DFT results

Task: estimate the HISS result for Ga2InSc2N5 (C2/m, #12) (constrained to the Sc2InAl2N5 lattice).
Answer: calculated band gap 3.79 eV

Task: estimate the PET-OMAD-S (machine-learned potential) result for T2-Al2MgC2 (P-3m1, #164).
Answer: c44 85.57 GPa, isotropic Poisson ratio (VRH) 0.239, polycrystalline longitudinal sound velocity 9.226 km/s, polycrystalline shear wave velocity 5.404 km/s and Θ_D (elastic) 793.9 K

Q: What does HSE06 give for Ge2BiInTe5 (Cm, #8)?
A: The calculated band gap is 0.67 eV.

Task: estimate the PBEsol result for Cr2V3 (Fmmm, #69).
Answer: density of states N(E) averaged over approximately E_F ± 0.4 eV 1.165 states/eV per atom